Calculated properties

gas-phase reaction WH2Cp2 → WHCp2 + H by a collision-limit estimate on r2SCAN-D4//PBE0-D3(BJ) with Lindemann falloff (remark: not checked against measurements) → lg(k$_{upper}$ / s⁻¹) at 300 °C, 100 Pa of N$_{2}$ -10.6
gas-phase reaction CH3CH2CHCH2 → CH3CHCHCH2 + H by a collision-limit estimate on PBE0-D3(BJ) with Lindemann falloff (remark: not checked against measurements) → lg(k$_{upper}$ / s⁻¹) at 300 °C, 100 Pa of N$_{2}$ -13.1